Crystal & Space group & Functional & Result \\
\hline
LaCoNi4 & Cmmm & DFT-r2SCAN & mean Bader basin volume (La) 19.3 Å³; mean Bader basin volume (Co) 12.9 Å³; mean Bader basin volume (Ni) 13.3 Å³ \\
C$_6$H$_8$N$_2$O$_6$ & C2/c & r²SCAN+rVV10 & mean Bader basin volume (C) 7.2 Å³; mean Bader basin volume (H) 2.3 Å³; mean Bader basin volume (O) 16.5 Å³; mean Bader basin volume (N) 13.8 Å³ \\